otherwise H-passivated Si(001)-(2×1) surface, band of the Si-C stretch of CH3 bonded to Si (mixed with the wag of SiH2 bonded to C and Ge; one mode per cell) at the reacting site after the step SiH3CH3(g) → SiH2CH3* + H* (at the two atoms of one dimer (bare Ge and bare Ge)), 2.4 nm² cell by rev-vdW-DF2 (remark: not checked against measurements; the product may have lower forms) → absolute IR intensity A per cell (E-field perpendicular to the surface) 15 km/mol
Hacac adsorbed on Ni/Si-terminated NiSi(111), Hacac: acetylacetone (enol) by detailed balance with unit sticking on r2SCAN+rVV10//rev-vdW-DF2 (remark: the same calculation in rev-vdW-DF2 missed its lab check on binding energies) → log10 of the desorption rate constant in s⁻¹ at 200 °C -2.4, log10 of the desorption rate constant in s⁻¹ at 300 °C 1.4, log10 of the desorption rate constant in s⁻¹ at 400 °C 4.1
gas-phase dissociative electron attachment e⁻ + BH2(NMe3) → BH2⁻ + NMe3 by r2SCAN-D4//ωB97X-D3(BJ) (remark: not checked against measurements; a ground state's spin is unsure) → thermochemical reaction threshold ΔE(0 K) 1.26 eV
the gas-phase reaction ScCp2(NH2) → ScCp2 + NH2 by a collision-limit estimate on r2SCAN-D4//PBE0-D3(BJ) (remark: not checked against measurements) → log₁₀ of the upper-bound high-pressure-limit rate coefficient in s⁻¹ at 200 °C -23.2, log₁₀ of the upper-bound high-pressure-limit rate coefficient in s⁻¹ at 300 °C -15.9, log₁₀ of the upper-bound high-pressure-limit rate coefficient in s⁻¹ at 400 °C -10.9
clean (0001) surface of ruthenium, reaction HfCp(NMe2)3 → C11H22HfN3* + H* (by C-H scission; HfCp(NMe2)3 = (cyclopentadienyl)tris(dimethylamido)hafnium) at a full inhibitor layer of acetylacetone (enol) (bound by Hacac → C5H7O2* + ½ H2; 2.5 per nm²), 1.57 nm² cell by rev-vdW-DF2//r2SCAN+rVV10 (remark: not checked against measurements; the inhibitors move aside, over an unknown barrier) → transition-state energy referenced to the reactants at infinite separation 0.60 eV, reaction barrier from the adsorbed state 1.46 eV, ΔE‡ shift of the TS level by the inhibitor (inhibited − uninhibited, best site on each) 2.93 eV, ΔE_r for forming the adsorbed products from the non-interacting reactants 0.33 eV
Ti4P3 [I-43d], r2SCAN structure by LAK + Boltzmann transport with a constant mean free path (remark: not checked against measurements) → transverse Lorentz-force magnetoresistance Δρ/ρ (mean over three axes, B × MFP = 100 T nm) 1.7 %, transverse Lorentz-force magnetoresistance Δρ/ρ (mean over three axes, B × MFP = 1000 T nm) 37 %, relative resistivity change from orbital motion in a longitudinal magnetic field, averaged over three axes at Bℓ = 100 T nm 1.1 %, relative resistivity change from orbital motion in a longitudinal magnetic field, averaged over three axes at Bℓ = 1000 T nm 23 %
SiH₃N(CH₃)₂* -> SiH₂N(CH₃)₂* + H* on IrSi(011) with Si termination, in the b < a < c setting by r2SCAN+rVV10//rev-vdW-DF2 (remark: not checked against measurements; a pose with a barely broken bond is lower) → surface reaction energy ΔE, each adsorbate in its own cell -1.81 eV
oxygen vacancy near the a-Al₂O₃/a-InGaZnO₄ interface, 5.1 Å into the amorphous Al2O3 from interface 2, at a site bonded to 3 Al by HSE06 hybrid DFT (remark: one site in one model) → spin-only total magnetic moment of the supercell, charge state 0 0.00 μ_B, shortest distance between Al atoms on opposite sides of the vacancy, charge state 0 2.56 angstrom
amorphous mixed oxide of indium, gallium and zinc in the atomic proportions 1:2:1, Ga atom (bonded to 4 O at 1.81 to 1.90 Å), defect-free, quenched sample 2 by HSE06 on r2SCAN geometries (remark: such values missed their lab check; a learned potential made the glass) → quadrupole interaction constant C_Q of the ⁷¹Ga nucleus 18.3 MHz
Zn and Hf co-doped wurtzite AlN (8.33% and 8.33% of cation sites, respectively), (0001) film at 0% biaxial strain, one quasi-random Al40Zn4Hf4N48 cell, single domain by DFT (PBEsol) (remark: not checked against measurements) → elastic modulus C11 338 GPa, elastic modulus C12 140 GPa, elastic modulus C13 115 GPa, elastic modulus C33 297 GPa, elastic modulus C44 98 GPa
amorphous Si2N2O with 1.7 NH2, 3.4 OH and 3.4 NH per nm², band of the rock of NH2 bonded to Si (mixed with the motion of the slab's own bonds; the higher in wavenumber of 2 such; one mode per cell), 1.2 nm² cell by DFT (PBEsol) (remark: not checked against measurements; one small patch, and a learned potential made the glass) → absolute IR intensity A per cell (E-field perpendicular to the surface) 6.4 km/mol
2H-MoS2 (P63/mmc) with As on 6.25% of the S sites (2.3×10²¹ cm⁻³), bulk layered crystal, periodic array of neutral dopants, at the undoped r2SCAN+rVV10 lattice, no spin-orbit coupling by TASK on r2SCAN+rVV10 geometries (remark: not checked against measurements) → Fermi level penetration into the valence band (rigid bands of the pure host, same hole density) 0.741 eV, DOS at the Fermi level in the rigid-band approximation (undoped host, same hole density) 8.1e+21 per eV per cm³
dehydrated surface of amorphous SiO₂ bearing strained, exposed Si centers and 1.4 free OH groups per square nanometer, reaction BuSH → SBu* + H* (by S-H scission, opening one of the surface's Si-O bonds; BuSH = butanethiol), 1.45 nm² cell, gas at 10 Pa by transition-state theory on r2SCAN+rVV10 (remark: this method missed its lab check on sticking probabilities; one patch of a glass that a learned potential made; the slab has a lower form) → E_a(from adsorbed state, 250 °C) in the Arrhenius rate law 0.42 eV, log10(A / s⁻¹) for the reaction from the adsorbed state at 250 °C 12.9, log10 of the first-order rate constant for reaction of the adsorbed species, in s⁻¹, at 250 °C 8.8, decadic logarithm of the reverse reaction rate constant, k in s⁻¹, at 250 °C 1.6, base-10 logarithm of the per-site forward rate in s⁻¹ at 250 °C, assuming no reverse reaction 4.3
fluorinated wurtzite ZnO (101̄0) surface with an F coverage of 11.9 nm⁻², ligand transfer F* + Ga(CH3)3 → CH3* + GaF(CH3)2, which hands CH3 to a top Zn atom (originally bonded to 4 F and 1 O), 1.34 nm² cell by rev-vdW-DF2//r2SCAN+rVV10 (remark: r2SCAN+rVV10 missed its lab check on barriers; a higher saddle may lie on the way; a lower path may exist; the barrier may be largely the molecule's release from another site; the surface is metastable, as it has a lower form) → energy barrier from the adsorbed state 0.18 eV, energy of the TS referenced to the separated reactants -0.42 eV, reverse barrier from the adsorbed products 0.58 eV, E_a,overall (largest rise from any state to a later one, incl. desorption) 1.15 eV
aluminum nitride (AlN), magnesium-on-aluminum substitution, charge -1 by r2SCAN meta-GGA → smallest eigenvalue of the on-site force-constant matrix of Mg 13.4 eV/Å², Mg self-force constant in the principal direction of intermediate stiffness 15.7 eV/Å², Mg self-force constant along the stiffest principal axis 15.7 eV/Å²
(100)-oriented 180° domain wall in tetragonal PbTi₀.₅₈₃Zr₀.₄₁₇O₃, one random arrangement of 180 sites by LDA on r2SCAN+rVV10 geometries (remark: not checked against measurements) → domain wall energy per unit area 134 mJ/m²
monoclinic hafnium oxide [P2₁/c], manganese-on-hafnium substitution, charge -1, spin 2, about C1 symmetry, nucleus: O with 3 Hf at 2.08 to 2.18 Å and 1 Mn at 2.26 Å, 2.26 Å from the atom with the most spin by DD-PBE0 on HSE06 geometries → isotropic ¹⁷O hyperfine constant A_iso -10.9 MHz, ¹⁷O axial hyperfine parameter b with A∥ = a + 2b -1.87 MHz, ¹⁷O quadrupolar coupling constant C_Q -0.82 MHz, site spin magnetisation (Voronoi-cell integration) 0.048 electrons
zb-Al₀.₇₅Sc₀.₂₅N with 18.8% of the cations replaced by Mg and 6.25% of the N sites left vacant for charge compensation, stress-free, one quasi-random Al27Sc12Mg9N45 cell by r2SCAN meta-GGA (remark: not checked against measurements) → a-axis lattice parameter 4.588 angstrom
polar Pca2₁ phase of HfO₂ with 12.5 cat.% Bi and compensating vacancies on 3.12% of O sites, stress-free, one quasi-random Hf28Bi4O62 cell, lowest unconstrained path found for polarization reversal in 32 formula units by HSE06 on r2SCAN+rVV10 geometries (remark: not checked against measurements) → ferroelectric switching energy barrier 28.9 meV per formula unit
polar Pca2₁ phase of Hf₀.₅Zr₀.₅O₂ with 6.25 cat.% La and compensating vacancies on 1.56% of O sites, (001) film at -1% biaxial strain, one quasi-random Hf15Zr15La2O63 cell, single domain, axis 1 the long one and 3 along the polarization as counted from fluorite by DFT (PBEsol) (remark: not checked against measurements) → elastic modulus C44 82 GPa, elastic modulus C55 81 GPa, elastic modulus C66 116 GPa
the gas-phase ligand exchange ZrF4 + SiH3N(CH3)2 → Zr(N(CH3)2)F3 + SiH3F by collision-limit rate theory on PBE0-D3(BJ)//ωB97X-D3(BJ) (remark: not checked against measurements; no saddle was found, and the real rate may be far lower; a second search found a slower path, over a saddle) → log10 of the upper-bound bimolecular rate constant in cm³/(molecule·s) at 100 °C (high-pressure limit) -12.3, log10 of the upper-bound bimolecular rate constant in cm³/(molecule·s) at 200 °C (high-pressure limit) -11.7, log10 of the upper-bound bimolecular rate constant in cm³/(molecule·s) at 300 °C (high-pressure limit) -11.3, log10 of the upper-bound bimolecular rate constant in cm³/(molecule·s) at 400 °C (high-pressure limit) -11.0
Si₂H₆ adsorbed on (112)-oriented, Si-terminated tetragonal MoSi₂ after prior adsorption of 12.1 O atoms/nm², 1.24 nm² cell by optB88-vdW//rev-vdW-DF2 (remark: the same calculation in rev-vdW-DF2 missed its lab check on clean surfaces; the surface itself rearranges; the layer has a lower arrangement that the search missed; may include a further rebuilding of the surface; it binds differently on the clean surface) → shift in adsorption energy vs. the clean surface (positive if weaker) -0.27 eV
thermal (plasma-free) ALD of Mo on Mo(110), MoOCl₃ + CH₃CH₂OH chemistry, doses: 10 Pa for 2 s then 100 Pa for 10 s, with 5 s purges by a mean-field microkinetic model on r2SCAN+rVV10//rev-vdW-DF2 (worse than guessing on published processes) (remark: this model missed its lab check; saturation is unsure, as dense layers rebuild the surface; no growth of Mo, with solid MoO2 favoured; that may be false, as this functional puts deposition too far uphill) → net growth per cycle of molybdenum at a deposition temperature of 200 °C 0.00 atoms/nm², net growth per cycle of molybdenum at a deposition temperature of 300 °C 0.00 atoms/nm², net growth per cycle of molybdenum at a deposition temperature of 400 °C 0.00 atoms/nm²
4H-silicon carbide [P6₃mc], complex formed by a carbon vacancy defect and a carbon vacancy defect, 4H polytype, charge +1, spin 1/2, on the hexagonal site of C and the quasi-cubic site of C, about Cs symmetry, nucleus: Si with 4 C at 1.88 to 1.92 Å, 3.09 Å from the atom with the most spin, mean of 2 alike by DD-PBE0 on HSE06 geometries → site spin magnetisation (Voronoi-cell integration) 0.006 electrons